Computed values

HfPt2 (space group I4/mmm) by PET-OMAD-S (machine-learned potential) => incompressibility 203 GPa